[DFT-r2SCAN] MgCdS2 in Cm: average volume of magnesium atoms by Bader partitioning = 6.4 Å^3, average volume of cadmium atoms by Bader partitioning = 20.6 Å^3, average volume of sulfur atoms by Bader partitioning = 34.5 Å^3
[r²SCAN+U] NpO₈RbS₂ in P2₁/c, monoclinic: average volume of rubidium atoms by Bader partitioning = 25.8 Å^3, average volume of neptunium atoms by Bader partitioning = 18.1 Å^3, average volume of sulfur atoms by Bader partitioning = 3.4 Å^3, average volume of oxygen atoms by Bader partitioning = 15.3 Å^3
[DFT-r2SCAN] Sc2Au2GeSi in Pm: average volume of scandium atoms by Bader partitioning = 11.1 Å^3, average volume of gold atoms by Bader partitioning = 26.7 Å^3, average volume of germanium atoms by Bader partitioning = 22.7 Å^3, average volume of silicon atoms by Bader partitioning = 20.6 Å^3
[r²SCAN+rVV10] Ba₂HP in P2₁/c, monoclinic: average volume of barium atoms by Bader partitioning = 29.5 Å^3, average volume of phosphorus atoms by Bader partitioning = 43.0 Å^3, average volume of hydrogen atoms by Bader partitioning = 14.7 Å^3
[r²SCAN+U] InK₃Np₂O₉ in P-3m1, trigonal: average volume of potassium atoms by Bader partitioning = 17.6 Å^3, average volume of indium atoms by Bader partitioning = 11.7 Å^3, average volume of neptunium atoms by Bader partitioning = 13.8 Å^3, average volume of oxygen atoms by Bader partitioning = 14.5 Å^3
[DFT-r2SCAN] C14 Co₂Mg in P6₃/mmc, hexagonal: average volume of magnesium atoms by Bader partitioning = 5.6 Å^3, average volume of cobalt atoms by Bader partitioning = 17.0 Å^3
[DFT-r2SCAN] Sc2Cu2In in P42/mnm: average volume of scandium atoms by Bader partitioning = 11.6 Å^3, average volume of copper atoms by Bader partitioning = 19.9 Å^3, average volume of indium atoms by Bader partitioning = 26.1 Å^3
[DFT-r2SCAN] Au₄Sr₃ in Immm, orthorhombic: average volume of strontium atoms by Bader partitioning = 20.3 Å^3, average volume of gold atoms by Bader partitioning = 33.9 Å^3